DFT results

With r2SCAN, we obtain for H_i near the SiO2/GaN interfaces (polar faces of GaN) (N-face (000-1) GaN against SiO2, interface 2, 2.2 Å into the GaN, neighbours 1 N (charge +1) or 3 Ga (charge -1)) (remark: one site in one model; a metastable level in HSE06; the same calculation in HSE06 missed its lab check) a (0/-1) charge transition level above the VBM of GaN of 1.16 eV.

With transition-state theory on rev-vdW-DF2//r2SCAN+rVV10, we obtain for the reaction SiH3* → SiH2* + H* (decomposition of an adsorbed fragment; the group's H moves to a surface Si atom that is three or more bonds from its site, and its Si atom bonds to a surface Si atom that is two bonds from its site) at the two atoms of one dimer (Ge-SiH3 and Ge-H) on Si(001)-(2×1), bare except at the reaction site (surface supercell of 2.36 nm²) (remark: r2SCAN+rVV10 missed its lab check on barriers; a bare dimer is flat rather than buckled in some state; a lower path may exist; a spin crossing wasn't calculated) a log10[k(400 °C)/s⁻¹] of 5.8, a log10[k(600 °C)/s⁻¹] of 7.4, a log10[k(800 °C)/s⁻¹] of 8.3 and a log10[k(1000 °C)/s⁻¹] of 9.0.

With B2GP-PLYP-D3(BJ)//ωB97X-D3(BJ), we obtain for dissociative electron ionisation of an isolated PtBr molecule (products: Pt, Br⁺, 2 e⁻) (remark: not checked against measurements; includes a large, rough spin-orbit shift; a ground state's spin is unsure) a thermochemical onset at 0 K of 14.53 eV.

Calculations on Al-terminated CsCl-type NiAl(100) under a thin melt-quenched TaN layer (surface cell of 131 Å², layer of 44 atoms/nm², ensemble average over 2 samples) with r2SCAN + Boltzmann transport (remark: this method missed its lab check on pure metals; a learned potential made the layer) yield a surface diffuseness 1 − p (0 = fully specular) of 0.769 and a slope of film resistivity versus inverse thickness per surface, thick-film limit of 8.74 μΩ cm nm.

Calculations on a free-standing (111) film of 2 cation layers cut from cubic (Fm-3m) HfO2 (bare) with r2SCAN+rVV10 (remark: not checked against measurements) yield a surface stress component parallel to the 7.13 Å lattice vector (positive = tensile) of 5.75 N/m, a surface stress in the in-plane direction orthogonal to the 7.13 Å edge of the surface cell (positive values tensile) of 5.74 N/m and an absolute value of the shear surface stress τxy with x parallel to the 7.13 Å lattice vector of 0.00 N/m.

With HSE06-D3(BJ)//r2SCAN+rVV10, we obtain for the reaction O-H* + butanal → O-(butanal·H)* on hydroxylated ZrO2(-111) in the monoclinic phase, with 4.5 bridging OH/nm² (supercell area of 1.33 nm²) (remark: not checked against measurements) a ΔEr for forming the adsorbed products from the non-interacting reactants of -0.75 eV.

Calculations on a Hf atom (in C8H19HfN2; bonded to 2 N and C, and to 2 O of the surface) of the adsorbed product of the step O-Hf(NEt2)3* → O-Hf(NEt2)(NEtCHMe)* + HNEt2 (earlier: Hf(NEt2)4 binds at O-H and loses NEt2 as HNEt2) on α-cristobalite SiO2(101) surface with 4.9 single silanol groups per nm² (θ = 0.61 nm⁻²) with HSE06 ΔSCF on r2SCAN+rVV10 geometries (remark: its lab check passed, but had no case like this; its calibration, in a metal, may not carry over; the product may have lower forms; less sure for a transition metal in a compound) yield a Hf 4f7/2 core ionization energy (relative to the vacuum level of the surface with no adsorbate, calibrated using one experimental peak) of 20.70 eV.

With r2SCAN + T-matrix and Boltzmann transport, we obtain for Fe_Si in β-Si3N4 (charge state -1, 5 unpaired electrons, free-carrier scattering neglected, defect concentration 1 × 10²⁰ cm⁻³, T = 300 K, RTA) (remark: this method missed its lab check on dopants that give free carriers; the defect's scattering is probably a little low; leaves out scattering by the defect's spin or reorientation; this method makes the pure crystal's conductivity far too high) a phonon frequency f_50 at 50% of the accumulated κph of 3.2 THz and a phonon MFP Λ at κ_cum/κL = 50% of 430 nm.

With r2SCAN, we obtain for Cl occupying the oxygen site in underdense a-InGaZnO4 (ρ = 5.53 g cm⁻³) (charge +1, as a chloride ion, with Cl bonded to Ga at 2.30 Å, In at 2.70 Å) (remark: a learned potential made the glass) a highest harmonic frequency from a partial Hessian of the defect atoms only of 247 cm⁻¹ and a Bader charge on that Cl atom of -0.65 e.

Calculations on Sb_Mo in the outermost atomic layer of Mo(110) with rev-vdW-DF2 yield a Sb z-coordinate relative to the top atoms of the clean slab (positive towards vacuum) of 0.54 angstrom, a Sb displacement from the ideal lattice site of 0.54 angstrom, a r(Sb–nearest Mo) of 2.86 angstrom, a net Bader charge of Sb of -0.41 e and a largest shift in a host atom's position of 0.10 angstrom.

Calculations on the gas-phase reaction SiCl3(CH2CH2CH3) + SiH(OSiH3)3 → SiHCl2(CH2CH2CH3) + SiCl(OSiH3)3 (second reactant: a molecular model of a hydride; surface modeled: silica) with transition-state theory with Eckart tunneling on ωB97M-V//ωB97X-D3(BJ) (remark: not checked against measurements) yield a common logarithm of the limiting high-pressure reaction probability per collision at 100 °C of -30.8, a common logarithm of the limiting high-pressure reaction probability per collision at 200 °C of -25.8, a common logarithm of the limiting high-pressure reaction probability per collision at 300 °C of -22.5 and a common logarithm of the limiting high-pressure reaction probability per collision at 400 °C of -20.2.

With PBEsol on rescaled r2SCAN geometries, we obtain for an extra H atom in amorphous Ni50Zr50 (in one cell, at the highest saddle of the easiest endless path, with nearby atoms Zr 1.93, Zr 1.96, Zr 1.97 Å away, without zero-point energy) (remark: the same calculation in r2SCAN missed its lab check on diffusion barriers; for H in metallic glasses such barriers are mostly above the measured ones; a learned potential made the glass) an activation energy for permeation per atom relative to H2 gas of -0.23 eV and a diffusivity activation energy (Ea) of 0.74 eV.

Calculations on Mg on Al's site in θ-Al2O3 in C2/m (in its lowest form at each charge) with HSEsol (remark: the supercell may bias an open shell's anisotropy; not checked against measurements) yield a P_min (q = 0), lowest principal value of the elastic dipole tensor Pij (P > 0 for expansion) of 4.7 eV, an intermediate eigenvalue of the elastic dipole tensor in charge state 0 (positive for lattice expansion) of 8.8 eV and a maximum eigenvalue of the elastic dipole tensor Pij for q = 0 (positive = expansive) of 9.2 eV.

With HSE06, we obtain for interstitial O2 in a-InGaZnO with In:Ga:Zn = 1:3:6 (next to a void, where at charge 0 it settles as molecular O2 in the triplet state, both O atoms lacking bonds to metal cations) (remark: a learned potential made the glass; not checked against measurements, and a related check on crystals missed; one site in one model) an effective U parameter (correlation energy) of 0.00 eV.

With r2SCAN-D4//ωB97X-D3(BJ), we obtain for the gas-phase dissociative ionization e⁻ + LaH2(OH) → LaH(OH) + H⁺ + 2 e⁻ (remark: not checked against measurements) a thermochemical onset at 0 K of 16.35 eV.

Calculations on CHCHCHCHC* → CHCHCHC* + CH* on Si-terminated C54-TiSi2(111) with r2SCAN+rVV10//rev-vdW-DF2 (remark: not checked against measurements; the surface itself rearranges) yield a reaction energy for separately adsorbed reactants and products of 0.09 eV.

With r2SCAN+rVV10//rev-vdW-DF2, we obtain for surface-bound SiF4 on silicon-terminated TaSi2(10-12) (remark: the same calculation in rev-vdW-DF2 missed its lab check) a ΔE_ads (negative for stable adsorption) of -0.27 eV and a formation energy relative to HF(g), SiH4(g) and H2(g) of -5.80 eV.

With r2SCAN ΔSCF, we obtain for an N atom (bonded to 1 N at 1.37 Å and 3 Ti at 2.06 to 2.08 Å; bonded to the added N; in the electrode's outer plane) at interstitial N (0.7 Å outside the electrode's outer plane) in a stack of monoclinic ZrO2(010) between TiN(001) electrodes with 5.5 more O per nm² (remark: atoms' shifts narrowly missed their lab check; one small model of the interface; includes a wider rearrangement of the stack) a N 1s BE (vs. EF, calibrated to one measured line) of 397.37 eV and a N 1s binding energy shift with respect to the average peak position within the electrode without the defect of 0.19 eV.

Calculations on ScRu3C in #221 (no grain boundaries, completely diffuse surface scattering, orientation average) with RPBE + a Boltzmann size-effect model (remark: not checked against measurements; its bulk resistivity comes from a calculation that missed its lab check) yield a 295 K resistivity of a 5 nm-thick film of 32.9 μΩ cm, a 295 K resistivity of a 10 nm-thick film of 26.1 μΩ cm, a 295 K resistivity of a 20 nm-thick film of 22.5 μΩ cm and a 295 K resistivity of a 50 nm-thick film of 20.5 μΩ cm.

Calculations on Ta_In in InAl7N8 in #8 (ordered alloy) with r2SCAN (remark: the spin is unsure) yield an unpaired-spin count for q = +2 of 0.0, an unpaired-spin count for q = +1 of 1, an unpaired-spin count for q = 0 of 2, a Ta local moment for q = +1 (PAW sphere) of 0.63 μ_B and a Ta local moment for q = 0 (PAW sphere) of 0.88 μ_B.

Calculations on the electron-induced heterolytic cleavage ScOBr → ScBr⁺ + O⁻ in the gas phase with PBE0-D3(BJ)//ωB97X-D3(BJ) (remark: not checked against measurements) yield a thermochemical onset at 0 K of 12.04 eV.

Calculations on the O2 interstitial in amorphous In-Zn oxide with a cation ratio of In:Zn = 1:2 (charge -1, as a superoxide ion, with O bonded to In at 2.40 Å, and O bonded to Zn at 2.14 Å, In at 2.50 Å) with r2SCAN (remark: a learned potential made the glass) yield a distance between the two bonded oxygen atoms of 1.333 angstrom, a highest harmonic frequency from a partial Hessian of the defect atoms only of 1130 cm⁻¹ and a ⟨q_Bader⟩ of those O atoms of -0.43 e.

With r2SCAN+rVV10, we obtain for the etch step (*Si)3Si• + XeF2(g) → (*Si)3SiF + XeF(g) (the dangling bond taking F from XeF2) on Si(111) with a full layer of F, one on each top Si atom (cell area 1.15 nm²) (remark: not checked against measurements) an adsorption energy E_ads prior to reaction, with negative values for exothermic adsorption of -0.26 eV, a reaction energy from the separated reactants to the separated products of -3.15 eV, an energy of the adsorbed products relative to the separated reactants, before desorption of -3.25 eV and an energy change on desorption of the gaseous product of 0.10 eV.

With r2SCAN-D4/SMD//B3LYP-D4, we obtain for the aqueous cleavage of the Si-Br bond of SiH(SiH3)2-Br (a cluster model of silicon after a halogen's etch) by water (helped by HF) (3 further explicit waters, etchant at 1 mol/L, associative path) (remark: this method missed its lab check; the change with temperature is unreliable; rough, as its top isn't a saddle) a decadic logarithm of the Eyring–Polanyi rate per bond in s⁻¹ at 80 °C with etchant at 1 mol dm⁻³ of 6.7.